Relaxed structures from a DFT study of a free-standing (011) film of 8 cation layers cut from polar orthorhombic (Pca21) ZrO2; polar axis c, with 1 × (O added as a peroxide) on each face per 38 Å² cell, faces named by its polarization as cut

They can include metastable forms, forms that only their symmetry keeps from distorting, and reference structures, such as a clean host or a free molecule. Many lattices were held, and may come from another functional. Learned potentials proposed many of the starting structures, and made any amorphous part.

A film (34 O and 16 Zr atoms), relaxed in r2SCAN+rVV10:
50
Lattice="5.2732 0 0 0 7.1749 0 0 0 27.8" pbc="T T F"
O 2.951 0.924 7.009
O 2.95 2.385 7.01
O 2.481 5.242 7.452
O 5.255 5.244 7.524
O 0.357 1.655 7.601
Zr 1.249 3.548 7.832
Zr 1.249 6.937 7.831
Zr 3.872 1.655 8.886
Zr 3.797 5.243 9.019
O 2.558 3.41 9.335
O 5.105 3.469 9.344
O 5.105 7.016 9.345
O 2.558 7.077 9.335
O 4.136 1.656 11.039
O 4.137 5.242 11.122
O 1.397 5.242 11.231
O 1.391 1.655 11.262
Zr 0.386 3.442 11.432
Zr 0.384 7.041 11.433
Zr 2.926 1.653 12.711
Zr 2.894 5.245 12.746
O 1.875 3.449 12.956
O 4.418 3.424 13.044
O 1.873 7.036 12.953
O 4.417 7.059 13.041
O 3.439 1.643 14.802
O 3.447 5.254 14.807
O 0.704 1.658 14.903
O 0.71 5.238 14.887
Zr 4.943 3.445 15.116
Zr 4.93 7.038 15.13
Zr 2.193 1.648 16.408
Zr 2.19 5.249 16.411
O 1.15 3.45 16.638
O 1.161 7.033 16.61
O 3.689 3.446 16.754
O 3.726 7.036 16.796
O 2.627 1.601 18.475
O 2.627 5.294 18.475
O 5.18 1.669 18.644
O 5.181 5.222 18.643
Zr 4.081 3.445 18.862
Zr 4.129 7.033 18.958
Zr 1.392 1.749 20.066
Zr 1.392 5.141 20.067
O 2.718 3.445 20.341
O 0.578 7.033 20.336
O 0.226 3.446 20.466
O 3.158 0.59 20.789
O 3.159 6.297 20.791
